Computed values

crystal	case	functional	remark	result
an O vacancy in amorphous In-Zn oxide (In:Zn = 1:2)	156-atom sample no. 5	HSE06 + transition-state theory with r2SCAN prefactors	a learned potential made the glass; not checked against measurements; corrected for the glass's own relaxation	trap-limited defect diffusivity at 200 °C as log10(D in cm²/s), E<sub>F</sub> at the CBM, trapping in charge state 0 -15.7; trap-limited defect diffusivity at 400 °C as log10(D in cm²/s), E<sub>F</sub> at the CBM, trapping in charge state 0 -11.0
H at an interstitial site in amorphous In-Ge oxide (In:Ge = 5:1 at. ratio)	155-atom supercell, sample 4	HSE06 (relaxed in HSE06) + transition-state theory with r2SCAN prefactors	a learned potential made the glass; the activation energy is too high, to judge by measurements on In-Ga-Zn oxides	defect diffusivity at 100 °C in charge state +1, as log10(D in cm²/s) -17.4; defect diffusivity at 200 °C in charge state +1, as log10(D in cm²/s) -14.1; defect diffusivity at 300 °C in charge state +1, as log10(D in cm²/s) -12.0; defect diffusivity at 400 °C in charge state +1, as log10(D in cm²/s) -10.5
H at an interstitial site in amorphous Sn-Zn oxide (Sn:Zn = 1:1 at. ratio)	155-atom supercell, sample 4	HSE06 (relaxed in HSE06) + transition-state theory with r2SCAN prefactors	a learned potential made the glass; the activation energy is too high, to judge by measurements on In-Ga-Zn oxides	trap-limited defect diffusivity at 200 °C as log10(D in cm²/s), E<sub>F</sub> at the CBM, trapping in charge state -1 -14.3
interstitial H in amorphous In-W-Zn oxide (In:W:Zn = 3:1:2)	155-atom sample no. 2	HISS + transition-state theory with r2SCAN prefactors	a learned potential made the glass; the activation energy is too high, to judge by measurements on In-Ga-Zn oxides	defect diffusivity at 100 °C in charge state +1, as log10(D in cm²/s) -16.5; defect diffusivity at 200 °C in charge state +1, as log10(D in cm²/s) -13.2; defect diffusivity at 300 °C in charge state +1, as log10(D in cm²/s) -11.2; defect diffusivity at 400 °C in charge state +1, as log10(D in cm²/s) -9.8
interstitial H in a non-crystalline In-Ga-Zn mixed oxide (In:Ga:Zn = 2:3:1 by moles of metal)	174-atom supercell, sample 2	HISS + transition-state theory with r2SCAN prefactors	a learned potential made the glass; the activation energy is too high, to judge by measurements	defect diffusivity at 100 °C in charge state +1, as log10(D in cm²/s) -21.4; defect diffusivity at 200 °C in charge state +1, as log10(D in cm²/s) -17.3
V_O defect in amorphous In-Ga oxide, In/Ga = 3/1	180-atom supercell, sample 6	HSE06 (relaxed in HSE06) + transition-state theory with r2SCAN prefactors	a learned potential made the glass; not checked against measurements; corrected for the glass's own relaxation	defect diffusivity at 100 °C in charge state +2, as log10(D in cm²/s) -17.4
H at an interstitial site in amorphous In-Ga oxide (In:Ga = 2:1 at. ratio)	average of all samples	HSE06 + transition-state theory with r2SCAN prefactors	a learned potential made the glass; the activation energy is too high, to judge by measurements	trap-limited defect diffusivity at 100 °C as log10(D in cm²/s), E<sub>F</sub> at the CBM, trapping in charge state -1 -18.5
H at an interstitial site in amorphous In-Zn oxide (In:Zn = 2:1 at. ratio)	168-atom supercell, sample 6	HSE06 (relaxed in HSE06) + transition-state theory with r2SCAN prefactors	a learned potential made the glass; the activation energy is too high, to judge by measurements; the highest saddle's energy is only estimated; corrected for the glass's own relaxation	defect diffusivity at 100 °C in charge state +1, as log10(D in cm²/s) -14.3; defect diffusivity at 200 °C in charge state +1, as log10(D in cm²/s) -11.7; defect diffusivity at 300 °C in charge state +1, as log10(D in cm²/s) -10.1; defect diffusivity at 400 °C in charge state +1, as log10(D in cm²/s) -8.9
H_i in a-InGaZnO<sub>4</sub> (quench rate 270 K/ps)	168-atom supercell, sample 1	HSE06 + transition-state theory with r2SCAN prefactors	a learned potential made the glass; the activation energy is too high, to judge by measurements	defect diffusivity at 100 °C in charge state +1, as log10(D in cm²/s) -18.7
interstitial H in a non-crystalline In-Al-Zn mixed oxide (In:Al:Zn = 3:1:2 by moles of metal)	154-atom supercell, sample 6	r2SCAN + transition-state theory	a learned potential made the glass; the activation energy is too high, to judge by measurements on In-Ga-Zn oxides	defect diffusivity at 100 °C in charge state +1, as log10(D in cm²/s) -16.0; defect diffusivity at 200 °C in charge state +1, as log10(D in cm²/s) -12.9; defect diffusivity at 300 °C in charge state +1, as log10(D in cm²/s) -10.9; defect diffusivity at 400 °C in charge state +1, as log10(D in cm²/s) -9.5
interstitial H in amorphous Sn-Zn oxide (Sn:Zn = 1:2)	154-atom sample no. 6	DD-PBE0 + transition-state theory with r2SCAN prefactors	a learned potential made the glass; the activation energy is too high, to judge by measurements on In-Ga-Zn oxides	defect diffusivity at 100 °C in charge state +1, as log10(D in cm²/s) -17.1; defect diffusivity at 200 °C in charge state +1, as log10(D in cm²/s) -13.6; defect diffusivity at 300 °C in charge state +1, as log10(D in cm²/s) -11.4; defect diffusivity at 400 °C in charge state +1, as log10(D in cm²/s) -9.9
interstitial H in amorphous In-Ga-Sn oxide (In:Ga:Sn = 4:1:1)	155-atom sample no. 1	r2SCAN + transition-state theory	a learned potential made the glass; the activation energy is too high, to judge by measurements on In-Ga-Zn oxides	defect diffusivity at 100 °C in charge state +1, as log10(D in cm²/s) -18.9; defect diffusivity at 200 °C in charge state +1, as log10(D in cm²/s) -15.3; defect diffusivity at 300 °C in charge state +1, as log10(D in cm²/s) -13.0; defect diffusivity at 400 °C in charge state +1, as log10(D in cm²/s) -11.4
V_O defect in amorphous Ga-Zn oxide, Ga/Zn = 1/5	average of all samples	HISS + transition-state theory with r2SCAN prefactors	a learned potential made the glass; not checked against measurements	defect diffusivity at 100 °C in charge state +2, as log10(D in cm²/s) -23.5
oxygen vacancy point defect in non-crystalline In<sub>2</sub>O<sub>3</sub>	180-atom supercell, sample 6	DD-PBE0 + transition-state theory with r2SCAN prefactors	a learned potential made the glass; not checked against measurements; corrected for the glass's own relaxation	defect diffusivity at 100 °C in charge state +2, as log10(D in cm²/s) -16.9
interstitial H in a non-crystalline In-Sn-Zn mixed oxide (In:Sn:Zn = 3:1:2 by moles of metal)	145-atom supercell, sample 2	HISS + transition-state theory with r2SCAN prefactors	a learned potential made the glass; the activation energy is too high, to judge by measurements on In-Ga-Zn oxides	defect diffusivity at 100 °C in charge state +1, as log10(D in cm²/s) -16.0; defect diffusivity at 200 °C in charge state +1, as log10(D in cm²/s) -13.1; defect diffusivity at 300 °C in charge state +1, as log10(D in cm²/s) -11.2; defect diffusivity at 400 °C in charge state +1, as log10(D in cm²/s) -9.9
H at an interstitial site in amorphous Ga-Zn oxide (Ga:Zn = 1:1 at. ratio)	162-atom supercell, sample 5	HSE06 + transition-state theory with r2SCAN prefactors	a learned potential made the glass; the activation energy is too high, to judge by measurements	defect diffusivity at 100 °C in charge state +1, as log10(D in cm²/s) -15.0; defect diffusivity at 200 °C in charge state +1, as log10(D in cm²/s) -12.2
H at an interstitial site in amorphous In-Si oxide (In:Si = 5:1 at. ratio)	155-atom supercell, sample 1	HSE06 (relaxed in HSE06) + transition-state theory with r2SCAN prefactors	a learned potential made the glass; the activation energy is too high, to judge by measurements on In-Ga-Zn oxides	defect diffusivity at 100 °C in charge state +1, as log10(D in cm²/s) -17.2; defect diffusivity at 200 °C in charge state +1, as log10(D in cm²/s) -14.0; defect diffusivity at 300 °C in charge state +1, as log10(D in cm²/s) -11.9; defect diffusivity at 400 °C in charge state +1, as log10(D in cm²/s) -10.5